DFT results

## Ti transport along the (11-21)/[1-100] symmetric tilt grain boundary in hexagonal close-packed Ru
RPBE results
remark: the same calculation in r2SCAN missed its lab check
migration barrier of the pair of substitutional Ti and a vacancy on Ru sites (along [1-100]): 1.39 eV
migration barrier of the pair of substitutional Ti and a vacancy on Ru sites (along [11-2-6]): 1.41 eV